DFT results

| Compound | Space group | Case | Functional | Remark | Formation enthalpy [eV] |
|---|---|---|---|---|---|
| CoPdO3 | R-3 | neutral Co interstitial, 40-atom cell, from the pure elements | HSE06 | doubtful: it includes the strain energy of another functional's geometry | -1.20 |
| B3N2As | P3m1 | neutral nitrogen vacancy (V_N) (site 3 of 4), pure-element reservoirs, 48-atom supercell | PET-OMat-S (machine-learned potential) | - | 5.63 |